Computed values

At the PET-MAD-S 1.6 (machine-learned potential) level, LiAu3 (space group I4/mmm) ((001) in-plane biaxial strain of +0.75%) shows an energy relative to the unstrained cell of 0.552 meV/atom and a mean in-plane stress, positive in tension of 0.672 GPa.
At the r²SCAN level, Al2PAs (space group P3m1) ((0001) in-plane biaxial strain of -2%) shows a static dielectric constant of 9.7.
According to GGA-PBEsol, KNaFeF4 (space group I4mm) (pressure: 12 GPa) has a volume of 12.4 Å³/atom.
According to WC, BaSr2Ti3O9 (space group P-3m1) has a calculated smallest direct gap of 2.038 eV.
According to r²SCAN, Na2Hf3Cl8 (space group R3m) (+4.5% biaxial strain in the (11-20) plane, other dimensions held) has a calculated band gap of 0.49 eV.
At the PW91 level, rutile (TiO2) shows a calculated smallest direct gap of 1.893 eV. Experiment gives it a smallest direct gap of 3.2 eV (rutile).
According to PET-OMat-S (machine-learned potential), MnCoPtNi (space group Pmm2) has a volume of 12.7 Å³/atom.
According to PET-OMat-S (machine-learned potential), TlLi3Se2 (space group Cmme) (remark: without LO-TO splitting) has a highest zone-center phonon of 488 cm-1.
At the GGA-PBEsol level, TaIrCoAl (space group P4mm) shows a lowest optical phonon at the zone centre (negative if imaginary) of 122.1 cm⁻¹.
According to GGA-PBEsol, InN ((11-20) in-plane biaxial strain of -2.25%) has a lattice constant a of 3.499 Å, a lattice constant c of 5.588 Å, a density of 7.066 g/cm³, a mean distance to the nearest neighbour of 2.141 Å, a shortest distance from In to its first shell of neighbours of 2.141 Å and a longest distance from In to its first shell of neighbours of 2.148 Å. In experiments on unstrained InN (P63mc), the density is 6.81 g/cm³ (298 K). In experiments on unstrained InN (hexagonal, P63mc), a = 3.54, c = 5.704 Å.
According to GGA-PBEsol, SrCdSbF (space group P4/nmm) has a formation energy of -1.77 eV/atom.
According to CHGNet 0.3.0 (machine-learned potential), EuPd2Ge2 (space group P4/nmm) (pressure: 8 GPa) has a volume of 18.3 Å³/atom.
According to r²SCAN, Ti (space group Im-3m) (remark: doubtful: the cell is unstable against strain in DFT) has an elastic constant C11 of 86.91 GPa, an elastic constant C12 of 125.1 GPa and an elastic constant C44 of 42.62 GPa.
According to MACE-MPA-0 (machine-learned potential), AgPtCu2Al8 (space group C222) has a formation energy of -0.25 eV/atom.
According to HSE06@PBE, PbGeSiS6 (space group P2) has a calculated band gap of 1.00 eV.
At the GGA-PBE level, PbSnPBi (space group R3m) shows a density of 6.766 g/cm³, a mean distance to the nearest neighbour of 2.804 Å, a lattice constant a of 4.878 Å, a lattice constant c of 20.22 Å and a mean distance from the Bi site to its 4 nearest neighbours of 3.046 Å.
According to MS2, AgHg2N (space group P4/mmm) has a density of states at the Fermi level of 0.386 states/eV per atom and a mean Fermi velocity of 6.285 10⁵ m/s.
At the GGA-PBE level, rock salt LiBr (space group Fm-3m) shows an electron effective mass of 0.34 m_e.
At the MACE-MPA-0 (machine-learned potential) level, Sr2PtO2S2 (space group Imm2) (uniaxial strain ∥ [001]: +1%, transverse dimensions constant) shows an energy relative to the unstrained cell of 0.753 meV/atom and a uniaxial stress, positive in tension of 1.165 GPa.
According to CHGNet 0.3.0+D3(BJ) (machine-learned potential), MoSSe (space group P-6m2) ([1-100] axis strained uniaxially by -0.8%) has an energy relative to the unstrained cell of 0.437 meV/atom and a uniaxial stress, positive in tension of -0.965 GPa.
According to SCAN, Ti2CuAl (space group Cmmm) ([100] axis strained uniaxially by +3.6%) has a density of states within about 0.2 eV of the Fermi level of 1.012 states/eV per atom and a mean Fermi velocity of 2.969 10⁵ m/s.
At the PBE+D3(BJ) level, MgZn6O7 (space group Imm2) (+3% biaxial strain in (001), no Poisson relaxation) shows an electron effective mass of 0.17 m_e.
At the EAM (force field) level, WMoAl10 (space group P312) ([1-100] axis strained uniaxially by +0.5%) shows a volume of 17.0 Å³/atom.
At the r2SCAN+D3(BJ) level, Ta2TiMoS8 (space group Pmm2) shows a calculated band gap of 0.00 eV.